First-principles data

Pd13Te2 in C2/m by DFT-r2SCAN => volume 16 Å³/atom
triclinic NiV<sub>2</sub>Te<sub>2</sub>O<sub>10</sub> in P-1 by r²SCAN+U => bulk modulus 68 GPa